First-principles data

- Nb$_{2}$Fe$_{3}$Co [P6$_{3}$/mmc], substitutional Al impurity at the Fe site, substituted fraction x = 1/18: r2SCAN+rVV10 density of states within about 0.4 eV of the Fermi level 0.972 states/eV per atom, spin polarisation near the Fermi level 12.74 %, net spin moment of the cell 50.8 μB, largest spin moment on one atom 2.666 μB
- Ag$_{2}$MnSbSe$_{4}$ [Pmn2$_{1}$], substitutional Bi impurity at the Se site (site 1 of 3), 6.25% Bi-doped: MGGAC density of states within about 0.4 eV of the Fermi level 0.206 states/eV per atom, spin polarisation near the Fermi level 52.33 %, net spin moment of the cell 16.8 μB, largest spin moment on one atom 4.269 μB
- Y$_{2}$Pt$_{6}$P [C2/m]: HSE06 density of states within about 0.4 eV of the Fermi level 0.280 states/eV per atom, shear modulus (Hill average) 59.26 GPa, Young's modulus (Hill average) 160.1 GPa, Poisson's ratio (Hill average) 0.351
- La5Ge2Sb [Fmmm], Pb substituting for Ge (site 2 of 2), 1 in 8: HSE06 density of states within about 0.4 eV of the Fermi level 0.942 states/eV per atom
- W$_{2}$MoVS$_{8}$ [Imm2]: r2SCAN+D3(BJ) (remark: doubtful) density of states within about 0.4 eV of the Fermi level 0.253 states/eV per atom
- WAlO$_{4}$ [Cmmm]: optB88-vdW density of states within about 0.4 eV of the Fermi level 0.210 states/eV per atom
- Y3Ir2NiAl3 [P31m], neutral Y vacancy, 27-atom cell: r2SCAN density of states within about 0.4 eV of the Fermi level 0.569 states/eV per atom
- MoPt2Si3 [Pmc21], Mn substituting for Pt (5-fold site), 25% Mn: PBEsol density of states within about 0.4 eV of the Fermi level 0.344 states/eV per atom, spin polarisation near the Fermi level -36.19 %, net spin moment of the cell 2.342 μB, largest spin moment on one atom 2.193 μB
- V$_{4}$N$_{2}$PAs [P$\bar{6}$m2], substitutional C impurity at the N site, substituted fraction x = 1/8: SG4 density of states within about 0.4 eV of the Fermi level 0.706 states/eV per atom
- Mn$_{2}$Rh$_{6}$B [Fm$\bar{3}$m]: HSE06 density of states within about 0.4 eV of the Fermi level 0.583 states/eV per atom, spin polarisation near the Fermi level -0.64 %, largest spin moment on one atom 4.405 μB
- WMo4Ge10 [Fmmm]: rev-vdW-DF2 density of states within about 0.4 eV of the Fermi level 0.257 states/eV per atom
- ZrPd$_{9}$Sb$_{2}$ [P4/mmm], neutral vacancy on the Pd sublattice (site 3 of 4), 24 atoms per supercell: LAK density of states within about 0.4 eV of the Fermi level 0.469 states/eV per atom
- Ba$_{2}$LiOsO$_{6}$ [Fm$\bar{3}$m], substitutional S impurity at the O site, 16.7% S-doped: r2SCAN-L density of states within about 0.4 eV of the Fermi level 0.585 states/eV per atom
- CrPtPdNi [F222], neutral Pd-on-Cr antisite, 32 atoms per supercell: PBEsol density of states within about 0.4 eV of the Fermi level 1.137 states/eV per atom, spin polarisation near the Fermi level 4.75 %, net spin moment of the cell 3.168 μB, largest spin moment on one atom 2.396 μB
- ordered AuIn$_{0.5}$Al$_{1.5}$ [P$\bar{4}$m2], substitutional Mg impurity at the In site, substituted fraction x = 1/4: r2SCAN density of states within about 0.4 eV of the Fermi level 0.295 states/eV per atom
- Rh$_{3}$Co [P6$_{3}$/mmc], substitutional Pt impurity at the Rh site, substituted fraction x = 1/18: PBEsol (remark: doubtful: two programs disagree under PBEsol) density of states within about 0.4 eV of the Fermi level 1.307 states/eV per atom, net spin moment of the cell 19.94 μB, largest spin moment on one atom 1.994 μB
- Pd$_{2}$Si [P31m], substitutional Ge impurity at the Pd site (4-fold site), substituted fraction x = 1/18: HSE06 density of states within about 0.4 eV of the Fermi level 0.181 states/eV per atom
- InBi [P4/nmm], substitutional Lu impurity at the In site, 25% Lu-doped: PBEsol+D3(BJ) density of states within about 0.4 eV of the Fermi level 0.509 states/eV per atom
- Y3RhGe3 [P-1], In substituting for Ge (next to 1 Ge, 3 Rh and 5 Y), 1 in 12: r2SCAN density of states within about 0.4 eV of the Fermi level 0.558 states/eV per atom
- Th3P4-type La$_{3}$S$_{4}$, substitutional Br impurity at the S site, substituted fraction x = 1/16: vdW-DF2 (remark: doubtful: the average over energy may be far from the value at the Fermi level itself, and can even change the other way) density of states within about 0.4 eV of the Fermi level 0.742 states/eV per atom
- NbFe4Pd [F-43m], neutral Fe-on-Pd antisite, 24-atom cell: HSE06 density of states within about 0.4 eV of the Fermi level 0.555 states/eV per atom, spin polarisation near the Fermi level -33.20 %, net spin moment of the cell 42.99 μB, largest spin moment on one atom 3.433 μB
- HfSeTe [Pm]: rVV10 density of states within about 0.4 eV of the Fermi level 0.183 states/eV per atom
- L12 Fe$_{3}$Ge, substitutional Li impurity at the Ge site, substituted fraction x = 1/8: r2SCAN+rVV10 density of states within about 0.4 eV of the Fermi level 0.464 states/eV per atom, spin polarisation near the Fermi level -7.50 %, largest spin moment on one atom 2.701 μB
- W$_{2}$Ir$_{9}$Ni [P4/mmm], neutral Ir-on-Ni antisite, 48 atoms per supercell: r2SCAN density of states within about 0.4 eV of the Fermi level 0.690 states/eV per atom